DFT results

Within r2SCAN+rVV10, C12H38CuO14S8 [P-1] is found to have a Bader volume averaged over Cu sites of 9.2 Å³, a Bader volume averaged over H sites of 5.7 Å³, a Bader volume averaged over C sites of 10.8 Å³, a Bader volume averaged over O sites of 16.7 Å³ and a Bader volume averaged over S sites of 12.8 Å³.

Within r²SCAN, C2CeRh [P43] is found to have a Bader volume averaged over Ce sites of 19.1 Å³, a Bader volume averaged over Rh sites of 18.0 Å³ and a Bader volume averaged over C sites of 10.8 Å³.